## Zr6VZn5 (Cmmm)
r²SCAN results
mean atomic volume: 18.6 Å³/atom

## Ca5MnSe6 (C2/m)
r2SCAN+rVV10 results
magnetization M: 0.00 μB/atom

## FeGe(BO3)2 (P-1)
r2SCAN+U results
G: 78.7 GPa
E-modulus: 206 GPa
Poisson ratio (ν): 0.31
mass density: 4.56 g/cm^3
K: 170 GPa
universal anisotropy index (5G_V/GR + KV/KR − 6): 2.1

## Y2Au5Zn3 (Cmc21)
r²SCAN results
Au–Zn nearest-neighbor distance: 2.55 angstrom
Y–Au nearest-neighbor distance: 2.98 angstrom
Y–Zn nearest-neighbor distance: 2.99 angstrom